Within DD-RSH-CAM, CaTiN2 (I-42d) (on the lattice of CaSnN2) is found to have a calculated band gap of 3.72 eV.
ErRbK2I6 (#146) was studied in hybrid DFT (HSE06), where its calculated band gap equals 3.49 eV.
ordered Hf0.75Zr0.25Se2 (#164) was studied in PBE0-1/3, where its calculated band gap equals 2.16 eV.
RuFeCaGe2 (#119) was studied in hybrid DFT (HSE06), where its calculated band gap equals 0.00 eV.
Within hybrid DFT (HSE06), Nb4B2SnTe (P-6m2) (-1.2% uniaxial strain along [11-20]) is found to have a calculated band gap of 0.00 eV.
Within HISS+SOC, Mo2ReSSe5 (Cm) (-2.4% biaxial strain in the (001) plane) is found to have a calculated band gap of 0.00 eV.
antiperovskite SnBa3O (#221) was studied in hybrid DFT (HSE06), where its calculated band gap equals 0.00 eV.
Within DFT (PBEsol), ScLaCa2 (#99) (lattice fixed to that of Ca2LaY) is found to have a calculated band gap of 0.00 eV.
TiHf2S6 (#164) was studied in DD-RSH-CAM, where its calculated band gap equals 1.53 eV.
Within vdW-DF-cx, Mg2SrAs2 (#164) ([0001] axis strained by +4.5%, remaining dimensions unchanged) is found to have a calculated band gap of 1.34 eV.
Within HISS, ZnLiRbF6 (#149) (lattice fixed to that of RbLiHgF6) (remark: doubtful: a missing or small moment may come from starting with too little spin, or none) is found to have a calculated band gap of 0.00 eV.
Within GW (G0W0@HSE06), Zn5MgTe6 (#156) is found to have a calculated band gap of 2.75 eV.
Within GFN1-xTB (tight binding), ordered Ge0.125Si0.875 (#8) (lattice fixed to that of SnSi7) is found to have a calculated band gap of 0.44 eV.
Al2S2ClBr (Cm) was studied in HISS, where its calculated band gap equals 5.02 eV.
Within hybrid DFT (HSE06), Ru2Al3 (#164) is found to have a calculated band gap of 0.00 eV.
Cu2IrTi (#129) was studied in DFT (LDA), where its calculated band gap equals 0.00 eV.